Calculated properties

Ta₄C₂PS₂ (space group No. 194) / r2SCAN+rVV10 / average volume per atom 14.8 Å3/atom
Zr2NF2 (space group P-3m1) / r2SCAN+rVV10 / formation energy per atom -2.74 eV/atom
KAgNiF₆ (space group No. 216) / HSE06 / calculated band gap 2.64 eV
Cs₃CoNbO₅ (space group No. 11) / r2SCAN+U / formation energy per atom -2.13 eV/atom
KBaHgBi (space group F-43m) / HSE06 / calculated minimum vertical gap between the valence and conduction bands 1.32 eV
Ca4Se3Cl2 (space group C2/m) / r2SCAN+rVV10 / average volume per atom 27.6 Å3/atom
Ca2PbO4 (space group Pbam) / r²SCAN / r2SCAN high-frequency relative permittivity 4.27
La2NiO3F2 (space group Cccm) / PBE / average volume per atom 13.6 Å3/atom
LiYZr2O6 (space group Pmc21) / r²SCAN / energy relative to competing phases 15 meV per atom
Tl3TaSe4 (space group I-43m) / vdW-DF-cx / formation energy per atom -0.53 eV/atom
Cs₂ClF (space group No. 166) / r2SCAN+rVV10 / formation energy per atom -2.59 eV/atom
ordered Zr₀.₂₅Ti₀.₇₅Rh (space group No. 65) / r²SCAN / DOS at the Fermi level 0.92 per eV per atom
USbS (space group No. 139) / r2SCAN+rVV10 / mass per unit volume 8.88 g/cm3 / energy relative to competing phases 23 meV per atom / cohesive energy E_c 5.22 eV/atom / DOS at the Fermi level 0.48 per eV per atom
MoSeO₅ (space group No. 8) / r2SCAN+U / net magnetization 0.00 μB/atom
ReCo₃B₂ (space group No. 191) / PBE / calculated band gap 0.00 eV
NaHF₂ (space group No. 87), without spin polarization / PBE / modulus of rigidity 4 GPa / tensile modulus 12 GPa
TlSr2VO6 (space group P21/c) / r²SCAN / mass per unit volume 6.67 g/cm3 / energy relative to competing phases 151 meV per atom / cohesive energy E_c 5.14 eV/atom
LiBe₂GaS₄ (space group No. 7) / PBE / mass per unit volume 2.71 g/cm3 / cohesive energy E_c 4.02 eV/atom
Sc₂In₃Pb₃ (space group No. 47) / r²SCAN / net magnetization 0.00 μB/atom
SrThSnTe₄ (space group No. 24) / r2SCAN+rVV10 / average volume per atom 32.7 Å3/atom
RbTiCl₃ (space group No. 187) / PBE / largest local moment 0.70 μ_B / magnetization 0.00 T / energy of the lowest non-ferromagnetic order relative to the ferromagnetic state -4 meV per magnetic atom
Co₈O(PO₄)₄Cl₃ (space group No. 1) / r2SCAN+U / calculated minimum vertical gap between the valence and conduction bands 1.14 eV
TbPtBi (space group P63mc) / r²SCAN (remark: 4f moments left out) / net magnetization 0.00 μB/atom
KAu₂As (space group No. 166) / HSEsol / calculated band gap 1.38 eV
Gd(SeO₃)Cl (space group No. 62) / r²SCAN (remark: the magnetic order is undecided) / net magnetization 0.00 μB/atom
In₂AlP₃ (space group No. 119) / HSE06 / average volume per atom 23.8 Å3/atom
CsNbBr₆ (space group No. 15) / r2SCAN+rVV10 / formation energy per atom -1.33 eV/atom
K₄SeBr₂ (space group No. 166) / r2SCAN+rVV10 / mass per unit volume 2.60 g/cm3 / cohesive energy E_c 2.95 eV/atom
Fe₃Cr₂F₁₅ (space group No. 15) / r2SCAN+U / mass per unit volume 3.77 g/cm3 / energy relative to competing phases 2 meV per atom
Cr₅O₈ (space group No. 2) / r²SCAN / largest local moment 2.26 μ_B
Sc₃TcC₄ (space group No. 71) / r²SCAN / mass per unit volume 5.01 g/cm3 / energy relative to competing phases 28 meV per atom / cohesive energy E_c 6.67 eV/atom / DOS at the Fermi level 0.24 per eV per atom
CaPt(CN)₂ (space group No. 71) / r²SCAN / net magnetization 0.00 μB/atom